DFT results

crystal	space group	system	functional	remark	total magnetic moment per atom [μ_B/atom]
intermetallic Co2PdPtFe8	C2/m	-	DFT-r2SCAN	-	2.27
intermetallic Fe2Ir	Cmcm	-	DFT-r2SCAN	not the ground state	1.75
MoFeO4Cl	P4/nmm	-	DFT-HSE06	-	0.00
Fe4Pt3Ni	Pmmm	-	DFT-r2SCAN	-	1.78
Cd2WVN4	P-6m2	on the lattice of Cd2WMoN4	DFT-HSE06	-	0.14
uranium cobalt antimonide (UCoSb)	F-43m	-	BEEF-vdW	doubtful	0.67
rhenium hafnium selenide (ReHfSe4)	Cmmm	-	DFT-r2SCAN	-	0.30
intermetallic PuTl3	Pm-3m	biaxially strained by +1.5% in the (111) plane	DFT-HSE06	-	0.00
TaCo2	Fd-3m	at 3 GPa	HISS	-	0.74
sodium praseodymium ruthenium hydride (NaPrRuH6)	F-43m	-	HSEsol	-	0.22
brannerite-type Ti2UO6	-	-	PBEsol+U	-	0.22
Sr2HfRuO6	C2/m	at 10 GPa	DFT-PBEsol	-	0.20
copper cobalt chloride (CuCoCl3)	Cmc2_1	-	rev-vdW-DF2	-	0.60
intermetallic FeCoIn	P6_3/mmc	-	DFT-PBEsol	-	1.17
calcium chromium oxide (Ca2CrO4)	I4/mmm	FM state	DFT-r2SCAN	-	0.29
intermetallic TiCoNi2	P4/mmm	-	DFT (LDA)	-	0.14